Simulation summary

Task: estimate the dielectric-dependent r2SCAN hybrid on r2SCAN geometries result for C on Si's site at the Si core of the basal 90° Shockley partial in SiC [P63mc] (4H polytype, Burgers vector 1/3⟨1-100⟩, line along ⟨11-20⟩, glide plane (0001), core structure: glide set, with the double-period reconstruction, one defect per 12.3 Å of line) (remark: the same calculation in r2SCAN missed its lab check in Si).
Answer: dislocation binding energy of the defect with charge 0, positive if attractive 1.48 eV